DFT results

Within r2SCAN, Hf3FeNi2 (Cmmm) is found to have an on-site magnetic moment m_Fe of 1.57 μB.

CsMgUBr6 (P-31c) was studied in r2SCAN+U, where its on-site magnetic moment m_U equals 2.79 μB.

Within r2SCAN, orthorhombic CeRh (Cmcm) is found to have an on-site magnetic moment m_Ce of 0.30 μB and an on-site magnetic moment m_Rh of -0.05 μB.

triclinic Ni$_7$Ir$_2$Cu$_2$ (P$\bar{1}$) was studied in r2SCAN, where its on-site magnetic moment m_Ir equals 0.61 μB and its on-site magnetic moment m_Cu equals 0.07 μB.